Relaxed structures from a DFT study of Al on Si's site near the interface of SiO2 on the polar faces of 4H-SiC

They can include metastable forms and reference structures, such as a clean host or a free molecule. Learned potentials proposed many of the starting structures, and made any amorphous part.

A periodic cell (AlC91H8O63Si119, net moment 1 μB), relaxed in HSE06:
282
Lattice="11.0972 0 0 -0.4268 11.089 0 -0.8096 0.6209 25.9901" pbc="T T T"
C 4.056 4.625 0.516
C 3.164 7.615 0.64
C 7.961 1.038 0.742
C 4.931 1.625 0.658
C 0.966 5.291 0.737
C 6.152 6.854 0.716
C 8.269 9.021 0.713
C 10.848 0.102 0.78
C 1.883 2.372 0.775
C 10.012 3.042 0.806
C 7.029 3.881 0.792
C 9.181 6.058 0.819
C 0.179 8.278 0.819
C 5.302 9.808 0.791
C 2.314 10.551 0.772
Si 3.624 2.889 1.246
Si 2.748 5.842 1.185
Si 5.733 5.12 1.307
Si 4.872 8.077 1.343
Si 7.031 10.317 1.282
Si 1.456 0.651 1.395
Si 6.593 2.166 1.361
Si 0.604 3.57 1.402
Si 8.734 4.31 1.406
Si 7.851 7.311 1.363
Si 1.891 8.809 1.356
Si 9.977 9.488 1.391
Si 4.031 11.034 1.371
Si 9.63 1.354 1.511
Si -0.23 6.574 1.453
C 2.748 5.832 3.133
C 6.589 2.14 3.243
C 3.617 2.888 3.171
C 5.725 5.102 3.206
C 7.872 7.308 3.244
C 4.873 8.062 3.224
C 1.901 8.795 3.241
C 7.03 10.302 3.197
C 4.031 11.025 3.248
C 1.465 0.657 3.271
C 9.6 1.374 3.341
C 0.615 3.599 3.277
C 8.732 4.345 3.276
C -0.225 6.56 3.304
C 9.995 9.507 3.271
Si 5.306 3.377 3.849
Si 2.338 4.116 3.83
Si 4.445 6.331 3.831
Si 6.587 8.561 3.841
Si 6.167 0.417 3.865
Si 3.181 1.169 3.862
Si 0.207 1.884 3.929
Si 8.294 2.618 3.894
Si 10.441 4.833 3.908
Si 7.436 5.583 3.868
Si 1.495 7.061 3.86
Si 9.577 7.79 3.904
Si 3.602 9.296 3.871
Si 0.614 10.014 3.889
Si 8.722 10.736 3.906
C 5.309 3.37 5.747
C 2.341 4.116 5.739
C 4.452 6.333 5.732
C 1.495 7.063 5.75
C 6.582 8.556 5.735
C 6.163 0.403 5.754
C 3.18 1.163 5.763
C 0.197 1.885 5.801
C 8.29 2.608 5.765
C 10.438 4.837 5.786
C 7.442 5.582 5.76
C 9.581 7.79 5.786
C 3.602 9.294 5.762
C 0.617 10.018 5.781
C 8.72 10.736 5.783
Si 1.478 0.657 6.405
Si 9.574 1.376 6.384
Si 6.579 2.122 6.374
Si 3.61 2.883 6.387
Si 0.637 3.618 6.386
Si 8.721 4.332 6.386
Si 5.728 5.102 6.364
Si 2.762 5.835 6.388
Si -0.212 6.566 6.394
Si 7.855 7.319 6.383
Si 4.879 8.059 6.373
Si 1.904 8.788 6.394
Si 10.006 9.514 6.406
Si 7.009 10.265 6.397
Si 4.032 11.015 6.39
C 8.706 4.246 8.245
C 5.728 5.104 8.248
C 7.8 7.375 8.243
C 1.478 0.662 8.294
C 9.58 1.356 8.255
C 6.56 2.104 8.256
C 3.61 2.878 8.286
C 0.644 3.619 8.264
C 2.773 5.83 8.285
C -0.138 6.588 8.255
C 4.866 8.062 8.268
C 1.907 8.801 8.285
C 10.008 9.516 8.289
C 7.005 10.282 8.288
C 4.027 11.013 8.286
Si 10.035 3.072 8.827
Si 6.983 3.829 8.813
Al 9.153 6.078 8.794
Si 7.867 0.91 8.903
Si 4.872 1.639 8.931
Si 1.907 2.394 8.92
Si 4.039 4.601 8.913
Si 1.064 5.345 8.908
Si 6.153 6.839 8.884
Si 3.18 7.563 8.914
Si 0.205 8.286 8.9
Si 8.282 9.04 8.898
Si 5.302 9.779 8.917
Si 2.331 10.517 8.913
Si -0.663 11.243 8.9
C 10.056 3.079 10.701
C 6.971 3.838 10.676
C 7.876 0.922 10.816
C 1.908 2.409 10.827
C 4.039 4.608 10.822
C 1.057 5.342 10.826
C 9.161 6.116 10.825
C 6.16 6.835 10.788
C 3.19 7.569 10.824
C 0.196 8.297 10.797
C 8.293 9.051 10.8
C 5.306 9.786 10.825
C 2.327 10.526 10.804
C -0.664 11.268 10.793
C 4.872 1.647 10.862
Si 8.72 4.311 11.009
Si 1.473 0.676 11.403
Si 9.59 1.412 11.431
Si 6.595 2.156 11.428
Si 0.608 3.622 11.448
Si 5.767 5.098 11.377
Si -0.228 6.572 11.422
Si 7.86 7.324 11.408
Si 1.899 8.803 11.419
Si 10.014 9.543 11.392
Si 7.015 10.283 11.434
Si 3.6 2.903 11.495
Si 2.769 5.846 11.453
Si 4.896 8.066 11.464
Si 4.019 10.999 11.477
C 8.765 4.439 12.771
C 1.477 0.69 13.261
C 5.821 5.096 13.257
C -0.262 6.561 13.324
C 7.893 7.305 13.303
C 1.884 8.813 13.295
C 10.017 9.575 13.263
C 7.018 10.3 13.325
C 9.586 1.472 13.406
C 6.626 2.199 13.356
C 0.568 3.638 13.402
C 2.792 5.871 13.36
C 4.92 8.071 13.409
C 4.022 10.996 13.402
C 3.586 2.933 13.46
Si 8.356 2.884 13.806
Si 10.224 4.825 13.825
Si 7.627 5.481 13.767
Si 5.353 3.432 13.95
Si 4.56 6.313 13.918
Si 1.443 7.094 13.91
Si 9.6 7.838 13.855
Si 0.62 10.06 13.882
Si 8.728 10.791 13.921
Si 6.172 0.448 13.958
Si 3.162 1.16 13.96
Si 0.228 1.886 13.985
Si 2.252 4.21 14.039
Si 6.657 8.556 13.974
Si 3.558 9.232 14.036
C 8.718 4.404 15.046
H 1.293 7.167 15.357
O 4.805 6.169 15.544
O 9.535 7.967 15.483
O 0.668 10.225 15.526
O 6.069 0.481 15.573
O 2.947 1.041 15.589
O 0.422 1.667 15.645
O 5.532 3.641 15.578
O 6.988 8.598 15.602
O 8.738 10.539 15.552
O 1.983 4.5 15.653
O 3.328 8.955 15.653
H 8.676 4.373 16.134
Si 8.488 9.033 16.13
Si 1.524 0.554 16.216
Si 5.19 4.92 16.51
Si 6.219 0.774 17.141
H 10.396 1.776 17.088
Si 2.402 5.144 17.09
O 2.455 6.758 17.091
Si 3.076 8.259 17.113
O 7.452 1.795 17.325
O 3.88 4.569 17.385
O 6.271 5.284 17.645
O 4.887 1.487 17.738
O 8.757 8.976 17.695
O 4.532 8.207 17.794
O 1.217 11.501 17.815
O 10.017 1.56 17.948
O 6.061 10.428 17.852
O 2.074 9.106 18.06
O 1.511 4.602 18.324
Si 8.609 2.175 18.387
O 8.718 3.799 18.493
Si 5.577 9.091 18.634
O 8.948 6.5 18.701
Si 8.391 8.007 18.931
Si 1.475 10.33 18.936
O 6.78 8.092 19.03
Si 4.549 2.235 19.14
Si 5.877 5.053 19.242
O 2.988 2.62 19.273
O 5.476 3.503 19.414
Si 8.697 5.091 19.474
Si 1.884 3.725 19.65
H 4.829 5.956 19.708
O 0.071 10.028 19.663
O 8.176 1.483 19.783
O 4.869 9.576 19.985
O 7.222 5.244 20.12
O 0.528 3.022 20.183
O 2.515 10.672 20.15
O 4.96 1.179 20.279
O 9.046 8.607 20.263
O 9.785 4.863 20.637
Si 4.061 10.782 20.667
Si 10.091 9.698 20.821
O 2.436 4.671 20.873
Si 8.675 1.177 21.283
Si -0.513 3.611 21.288
O 9.249 10.99 21.308
O 9.545 2.473 21.735
O 1.053 6.705 21.766
O -0.247 9.014 22.077
O 7.351 0.947 22.206
Si 1.658 5.255 22.177
O 4.521 10.695 22.216
O 0.416 4.226 22.483
Si 0.191 7.636 22.771
Si 5.628 11.534 23.068
O 9.972 6.787 23.227
O 2.536 5.502 23.512
O 5.227 1.571 23.847
O 8.837 4.453 24.129
O 1.142 7.919 24.054
O 4.104 3.694 24.239
O 9.756 2.023 24.34
O 5.074 5.986 24.329
O 3.93 8.175 24.289
O 6.669 8.243 24.304
O 6.168 10.649 24.292
O 2.627 1.572 24.382
O 2.38 10.11 24.353
O 8.71 10.369 24.359
O -0.003 11.242 24.353
Si 9.591 5.871 24.497
Si 3.676 5.17 24.62
Si 4.076 2.198 24.765
Si 5.313 7.508 24.841
Si 2.436 8.556 24.783
Si 7.311 9.669 24.85
Si 1.497 11.315 24.922
Si 9.63 11.62 24.91
Si 8.798 3.114 25.072
O -0.099 5.664 25.315
O 7.447 2.136 25.358
O 8.549 6.753 25.377
H 0.99 3.001 25.672
H 6.252 4.492 25.688
H -0.652 8.853 25.715
H 4.462 10.439 25.689

A periodic cell (AlC91H8O63Si119, charge -1), relaxed in HSE06:
282
Lattice="11.0972 0 0 -0.4268 11.089 0 -0.8096 0.6209 25.9901" pbc="T T T"
C 4.059 4.633 0.511
C 3.165 7.624 0.635
C 7.963 1.047 0.739
C 4.934 1.633 0.655
C 0.968 5.299 0.733
C 6.154 6.862 0.711
C 8.271 9.031 0.71
C 10.85 0.112 0.777
C 1.886 2.38 0.772
C 10.014 3.051 0.801
C 7.032 3.89 0.787
C 9.183 6.067 0.814
C 0.18 8.288 0.813
C 5.304 9.817 0.788
C 2.316 10.561 0.768
Si 3.626 2.896 1.247
Si 2.75 5.85 1.184
Si 5.736 5.128 1.307
Si 4.873 8.086 1.343
Si 7.032 10.327 1.283
Si 1.458 0.661 1.396
Si 6.596 2.176 1.363
Si 0.606 3.578 1.402
Si 8.736 4.32 1.406
Si 7.853 7.32 1.362
Si 1.892 8.819 1.355
Si 9.98 9.498 1.391
Si 4.034 11.042 1.373
Si 9.632 1.364 1.511
Si -0.228 6.583 1.45
C 2.752 5.84 3.126
C 6.592 2.15 3.24
C 3.62 2.897 3.168
C 5.728 5.111 3.2
C 7.874 7.318 3.238
C 4.874 8.072 3.218
C 1.904 8.806 3.234
C 7.033 10.314 3.193
C 4.033 11.036 3.246
C 1.467 0.666 3.269
C 9.602 1.385 3.338
C 0.618 3.608 3.272
C 8.735 4.355 3.27
C -0.222 6.57 3.296
C 9.998 9.518 3.266
Si 2.341 4.125 3.832
Si 4.448 6.34 3.832
Si 6.588 8.573 3.839
Si 6.17 0.428 3.869
Si 3.184 1.178 3.866
Si 0.209 1.894 3.932
Si 8.297 2.628 3.897
Si 5.31 3.387 3.852
Si 10.444 4.843 3.908
Si 7.438 5.594 3.869
Si 1.5 7.071 3.856
Si 9.58 7.801 3.903
Si 3.605 9.306 3.872
Si 0.616 10.023 3.89
Si 8.724 10.747 3.909
C 5.312 3.38 5.746
C 2.344 4.125 5.736
C 4.456 6.343 5.728
C 1.503 7.074 5.736
C 6.582 8.571 5.722
C 6.166 0.416 5.754
C 3.182 1.173 5.762
C 0.2 1.895 5.799
C 8.294 2.62 5.762
C 10.443 4.847 5.777
C 7.444 5.594 5.751
C 9.584 7.802 5.776
C 3.605 9.305 5.759
C 0.619 10.027 5.778
C 8.722 10.749 5.782
Si 1.479 0.666 6.41
Si 9.575 1.389 6.392
Si 6.585 2.135 6.383
Si 3.613 2.893 6.392
Si 0.638 3.629 6.39
Si 8.726 4.348 6.392
Si 5.735 5.112 6.369
Si 2.766 5.845 6.388
Si -0.203 6.579 6.389
Si 7.855 7.334 6.379
Si 4.884 8.069 6.374
Si 1.907 8.796 6.395
Si 10.008 9.523 6.409
Si 7.011 10.276 6.401
Si 4.035 11.025 6.395
C 8.713 4.269 8.232
C 5.734 5.111 8.245
C -0.125 6.601 8.224
C 7.797 7.392 8.214
C 1.478 0.669 8.295
C 9.582 1.371 8.26
C 6.567 2.119 8.261
C 3.613 2.885 8.286
C 0.644 3.627 8.261
C 2.778 5.836 8.281
C 4.87 8.069 8.265
C 1.912 8.81 8.281
C 10.01 9.526 8.287
C 7.007 10.294 8.288
C 4.031 11.023 8.287
Si 10.028 3.097 8.842
Si 7.003 3.848 8.829
Al 9.164 6.117 8.815
Si 7.87 0.921 8.913
Si 4.88 1.65 8.938
Si 1.906 2.404 8.923
Si 4.046 4.61 8.915
Si 1.059 5.357 8.903
Si 6.166 6.846 8.88
Si 3.184 7.569 8.913
Si 0.206 8.287 8.896
Si 8.281 9.041 8.896
Si 5.306 9.785 8.918
Si 2.333 10.524 8.915
Si -0.666 11.253 8.908
C 10.052 3.095 10.707
C 6.986 3.85 10.684
C 7.877 0.925 10.825
C 1.908 2.409 10.828
C 4.04 4.609 10.822
C 1.052 5.344 10.819
C 9.164 6.131 10.75
C 6.166 6.833 10.784
C 3.192 7.569 10.82
C 0.197 8.296 10.792
C 8.291 9.048 10.798
C 5.308 9.785 10.824
C 2.328 10.525 10.804
C -0.669 11.273 10.8
C 4.88 1.651 10.867
Si 8.738 4.374 11.092
Si 1.47 0.675 11.403
Si 9.587 1.43 11.447
Si 6.609 2.17 11.445
Si 0.601 3.624 11.447
Si 5.776 5.095 11.379
Si 2.762 5.843 11.446
Si -0.269 6.56 11.401
Si 7.891 7.293 11.39
Si 1.894 8.798 11.414
Si 10.011 9.537 11.388
Si 7.021 10.279 11.435
Si 3.601 2.902 11.493
Si 4.903 8.058 11.457
Si 4.022 10.999 11.475
C 8.735 4.317 12.82
C 1.475 0.675 13.263
C 5.818 5.079 13.265
C -0.277 6.529 13.315
C 7.893 7.27 13.298
C 1.878 8.794 13.292
C 10.015 9.552 13.263
C 7.018 10.278 13.328
C 9.582 1.448 13.429
C 6.619 2.174 13.382
C 0.564 3.623 13.407
C 2.786 5.857 13.355
C 4.918 8.055 13.405
C 4.019 10.979 13.402
C 3.581 2.92 13.458
Si 10.191 4.788 13.841
Si 7.641 5.431 13.787
Si 9.594 7.807 13.847
Si 8.355 2.873 13.879
Si 4.556 6.295 13.912
Si 1.424 7.069 13.896
Si 0.615 10.041 13.876
Si 8.729 10.771 13.922
Si 6.169 0.428 13.959
Si 3.16 1.146 13.954
Si 0.222 1.872 13.985
Si 5.348 3.413 13.951
Si 2.245 4.195 14.031
Si 6.662 8.524 13.962
Si 3.554 9.213 14.026
C 8.719 4.4 15.136
H 1.291 7.151 15.345
O 4.787 6.159 15.547
O 9.537 7.946 15.481
O 0.67 10.21 15.525
O 6.06 0.444 15.58
O 2.951 1.028 15.588
O 5.506 3.624 15.587
O 6.984 8.573 15.599
O 8.735 10.516 15.557
O 0.424 1.654 15.651
O 1.996 4.484 15.655
O 3.328 8.942 15.651
Si 8.485 9.007 16.119
Si 1.527 0.541 16.206
H 8.703 4.447 16.221
Si 5.181 4.911 16.507
Si 6.21 0.755 17.138
H 10.389 1.755 17.068
Si 2.402 5.135 17.085
O 2.445 6.749 17.099
Si 3.074 8.247 17.104
O 7.44 1.78 17.329
O 3.879 4.571 17.405
O 6.265 5.274 17.647
O 4.878 1.471 17.739
O 8.747 8.954 17.69
O 4.527 8.193 17.797
O 1.22 11.491 17.811
O 10.013 1.559 17.936
O 6.054 10.418 17.871
O 2.077 9.094 18.062
O 1.506 4.592 18.322
Si 8.603 2.161 18.379
O 8.707 3.782 18.516
Si 5.569 9.076 18.637
O 8.939 6.485 18.711
Si 8.383 7.994 18.928
Si 1.475 10.321 18.927
O 6.773 8.081 19.043
Si 4.544 2.222 19.136
Si 5.865 5.04 19.237
O 2.983 2.608 19.278
O 5.47 3.489 19.418
Si 8.682 5.078 19.484
Si 1.88 3.717 19.644
H 4.818 5.941 19.709
O 0.069 10.021 19.655
O 8.18 1.461 19.776
O 4.857 9.557 19.992
O 7.206 5.234 20.127
O 0.522 3.018 20.182
O 2.508 10.663 20.151
O 4.955 1.166 20.278
O 9.045 8.597 20.258
O 9.772 4.856 20.649
Si 4.054 10.77 20.665
Si 10.091 9.689 20.812
O 2.432 4.66 20.872
Si 8.675 1.165 21.277
Si -0.519 3.604 21.288
O 9.248 10.977 21.309
O 9.543 2.461 21.732
O 1.054 6.696 21.763
O -0.241 9.009 22.067
O 7.349 0.94 22.2
Si 1.656 5.245 22.175
O 4.516 10.69 22.216
O 0.413 4.218 22.482
Si 0.196 7.633 22.766
Si 5.624 11.533 23.064
O 9.975 6.789 23.223
O 2.536 5.493 23.509
O 5.225 1.574 23.838
O 1.15 7.92 24.045
O 8.838 4.459 24.124
O 4.117 3.7 24.237
O 9.757 2.031 24.337
O 5.071 5.998 24.32
O 3.932 8.187 24.284
O 6.67 8.252 24.3
O 2.375 10.117 24.347
O 6.168 10.654 24.29
O -0.001 11.253 24.349
O 2.63 1.58 24.378
O 8.71 10.38 24.355
Si 9.592 5.876 24.495
Si 3.679 5.174 24.62
Si 4.081 2.205 24.764
Si 5.314 7.517 24.839
Si 2.438 8.565 24.781
Si 7.312 9.677 24.85
Si 1.498 11.325 24.922
Si 9.632 11.63 24.91
Si 8.799 3.122 25.072
O -0.097 5.673 25.31
O 7.447 2.146 25.353
O 8.549 6.759 25.37
H 0.993 3.01 25.669
H 6.254 4.5 25.684
H -0.651 8.864 25.709
H 4.464 10.449 25.686

A periodic cell (AlC91H8O63Si119, charge +1), relaxed in HSE06:
282
Lattice="11.0972 0 0 -0.4268 11.089 0 -0.8096 0.6209 25.9901" pbc="T T T"
C 4.052 4.617 0.525
C 3.161 7.606 0.649
C 4.927 1.617 0.665
C 0.963 5.282 0.746
C 6.15 6.844 0.724
C 8.266 9.011 0.72
C 10.844 0.092 0.787
C 7.958 1.028 0.75
C 1.879 2.362 0.783
C 10.008 3.032 0.814
C 7.026 3.872 0.801
C 9.178 6.048 0.829
C 0.175 8.267 0.829
C 5.299 9.797 0.797
C 2.31 10.54 0.779
Si 3.62 2.88 1.249
Si 2.744 5.834 1.19
Si 5.73 5.111 1.312
Si 4.87 8.066 1.349
Si 7.028 10.306 1.286
Si 1.452 0.641 1.398
Si 6.59 2.156 1.366
Si 0.599 3.561 1.407
Si 8.731 4.3 1.413
Si 7.848 7.301 1.369
Si 1.887 8.798 1.362
Si 9.974 9.477 1.395
Si 4.027 11.023 1.373
Si 9.627 1.344 1.516
Si -0.234 6.563 1.462
C 2.742 5.823 3.144
C 3.612 2.878 3.178
C 5.723 5.091 3.216
C 4.871 8.051 3.234
C 7.026 10.287 3.206
C 1.461 0.645 3.278
C 6.586 2.128 3.252
C 0.61 3.589 3.287
C 8.728 4.335 3.288
C -0.231 6.548 3.316
C 7.869 7.295 3.256
C 1.896 8.782 3.251
C 9.991 9.494 3.279
C 4.027 11.013 3.253
C 9.595 1.363 3.351
Si 2.333 4.106 3.832
Si 4.44 6.32 3.834
Si 6.586 8.546 3.85
Si 6.163 0.403 3.865
Si 3.178 1.157 3.862
Si 0.203 1.873 3.931
Si 8.29 2.609 3.9
Si 5.302 3.366 3.85
Si 10.435 4.823 3.918
Si 7.433 5.572 3.878
Si 1.487 7.049 3.87
Si 9.573 7.777 3.913
Si 3.598 9.284 3.873
Si 0.61 10.002 3.89
Si 8.718 10.723 3.906
C 2.336 4.105 5.746
C 4.446 6.321 5.741
C 6.159 0.386 5.756
C 3.177 1.151 5.766
C 0.194 1.874 5.807
C 8.287 2.6 5.781
C 5.305 3.359 5.753
C 10.43 4.825 5.805
C 7.439 5.569 5.779
C 1.481 7.049 5.768
C 9.576 7.777 5.801
C 6.584 8.535 5.752
C 3.598 9.28 5.768
C 0.612 10.006 5.787
C 8.715 10.722 5.787
Si 1.475 0.644 6.401
Si 9.571 1.36 6.377
Si 6.572 2.105 6.366
Si 3.605 2.871 6.382
Si 0.634 3.607 6.387
Si 8.717 4.324 6.404
Si 5.721 5.091 6.365
Si 2.755 5.824 6.389
Si -0.226 6.553 6.419
Si 7.859 7.301 6.408
Si 4.875 8.045 6.375
Si 1.899 8.775 6.395
Si 10.003 9.502 6.406
Si 7.005 10.248 6.394
Si 4.027 11.001 6.386
C 1.475 0.65 8.296
C 9.577 1.333 8.252
C 6.55 2.081 8.252
C 3.606 2.867 8.285
C 0.64 3.608 8.273
C 8.699 4.225 8.291
C 5.72 5.094 8.256
C 2.763 5.821 8.291
C -0.168 6.57 8.296
C 7.816 7.344 8.285
C 4.864 8.048 8.275
C 1.902 8.788 8.29
C 10.006 9.503 8.294
C 7.001 10.263 8.289
C 4.022 10.998 8.287
Si 10.042 3.037 8.814
Si 6.957 3.802 8.798
Si 7.862 0.889 8.888
Si 4.861 1.622 8.921
Si 1.907 2.381 8.912
Si 4.027 4.592 8.906
Si 1.057 5.338 8.915
Al 9.146 6.046 8.905
Si 6.152 6.831 8.889
Si 3.177 7.554 8.915
Si 0.202 8.276 8.902
Si 8.281 9.028 8.899
Si 5.297 9.766 8.914
Si 2.326 10.505 8.91
Si -0.663 11.226 8.893
C 10.067 3.026 10.7
C 6.929 3.798 10.669
C 7.87 0.908 10.811
C 1.91 2.403 10.82
C 4.027 4.604 10.815
C 1.052 5.339 10.837
C 6.159 6.833 10.795
C 3.187 7.568 10.828
C 0.199 8.303 10.8
C 8.297 9.056 10.802
C 5.301 9.782 10.827
C 2.324 10.524 10.804
C -0.659 11.254 10.795
C 4.857 1.635 10.863
Si 8.678 4.158 10.924
C 9.144 6.033 11.083
Si 1.476 0.676 11.4
Si 9.587 1.373 11.406
Si 6.574 2.121 11.402
Si 0.62 3.612 11.432
Si 5.747 5.096 11.355
Si 7.837 7.364 11.437
Si 1.903 8.809 11.425
Si 10.017 9.538 11.396
Si 7.006 10.276 11.433
Si 3.595 2.903 11.492
Si 2.769 5.848 11.457
Si -0.185 6.602 11.455
Si 4.89 8.067 11.47
Si 4.01 10.991 11.477
C 8.925 5.092 12.384
C 5.828 5.105 13.219
C 1.476 0.711 13.259
C 6.617 2.2 13.343
C 7.872 7.388 13.33
C 1.896 8.844 13.299
C 10.024 9.594 13.266
C 7.01 10.321 13.327
C 9.585 1.472 13.404
C 0.562 3.652 13.365
C 2.803 5.889 13.362
C -0.204 6.632 13.36
C 4.919 8.09 13.415
C 4.017 11.009 13.403
C 3.589 2.951 13.463
Si 7.624 5.554 13.61
Si 10.256 4.896 13.661
Si 8.302 2.705 13.878
Si 5.354 3.46 13.944
Si 4.572 6.329 13.912
Si 1.485 7.138 13.943
Si 9.606 7.871 13.877
Si 0.627 10.082 13.887
Si 8.723 10.776 13.922
Si 6.154 0.437 13.962
Si 3.161 1.177 13.967
Si 0.241 1.91 13.987
Si 2.247 4.237 14.037
Si 6.639 8.596 14.007
Si 3.56 9.249 14.048
C 8.705 4.351 14.71
H 1.355 7.213 15.388
O 4.833 6.173 15.528
O 9.521 7.989 15.501
O 0.663 10.248 15.527
O 6.073 0.512 15.569
O 2.946 1.057 15.592
O 0.427 1.693 15.64
O 5.597 3.666 15.559
O 1.955 4.523 15.643
O 6.973 8.647 15.63
O 8.74 10.561 15.551
O 3.333 8.972 15.66
H 8.661 4.305 15.8
Si 1.525 0.571 16.227
Si 8.48 9.061 16.154
Si 5.207 4.928 16.506
Si 6.235 0.794 17.146
H 10.438 1.835 17.132
Si 2.407 5.148 17.086
O 2.487 6.761 17.097
Si 3.085 8.273 17.125
O 7.486 1.805 17.293
O 3.883 4.545 17.336
O 6.274 5.301 17.644
O 4.911 1.519 17.735
O 8.766 9.011 17.712
O 4.544 8.23 17.793
O 6.075 10.447 17.847
O 1.216 11.512 17.821
O 10.031 1.575 17.965
O 2.071 9.116 18.058
O 1.523 4.606 18.32
Si 8.619 2.195 18.388
O 8.723 3.822 18.455
Si 5.59 9.11 18.637
O 8.96 6.519 18.682
Si 8.402 8.022 18.94
Si 1.476 10.338 18.946
O 6.791 8.106 19.024
Si 4.56 2.253 19.145
Si 5.891 5.072 19.247
O 3 2.635 19.269
O 5.484 3.525 19.414
Si 8.714 5.106 19.454
Si 1.892 3.734 19.656
H 4.84 5.977 19.704
O 0.076 10.035 19.673
O 8.167 1.509 19.777
O 4.882 9.597 19.985
O 7.243 5.261 20.109
O 2.525 10.684 20.147
O 0.539 3.023 20.181
O 4.97 1.191 20.275
O 9.054 8.608 20.274
O 9.803 4.865 20.61
Si 4.068 10.796 20.671
Si -1.004 9.707 20.834
O 2.438 4.686 20.873
Si 8.671 1.191 21.281
Si -0.506 3.616 21.283
O 9.242 11.001 21.297
O 9.545 2.485 21.728
O 1.05 6.715 21.771
O -0.251 9.024 22.092
O 7.35 0.957 22.205
Si 1.658 5.267 22.18
O 4.521 10.708 22.219
O 0.417 4.234 22.479
Si 0.185 7.639 22.781
Si 5.632 11.539 23.075
O 9.969 6.784 23.235
O 2.535 5.507 23.516
O 5.231 1.573 23.858
O 8.835 4.447 24.138
O 1.134 7.915 24.067
O 4.088 3.687 24.244
O 9.751 2.014 24.343
O 5.074 5.975 24.339
O 3.927 8.163 24.298
O 6.666 8.234 24.311
O 6.172 10.644 24.292
O 2.626 1.561 24.389
O 2.381 10.101 24.361
O 8.71 10.357 24.366
O -0.005 11.233 24.36
Si 9.588 5.866 24.503
Si 3.671 5.165 24.625
Si 4.072 2.192 24.77
Si 5.312 7.497 24.847
Si 2.434 8.547 24.79
Si 7.309 9.66 24.853
Si 1.495 11.304 24.927
Si 9.627 11.611 24.914
Si 8.795 3.106 25.078
O -0.103 5.656 25.325
O 7.446 2.126 25.367
O 8.547 6.745 25.387
H 0.984 2.993 25.679
H 6.249 4.484 25.697
H -0.654 8.838 25.725
H 4.461 10.427 25.694
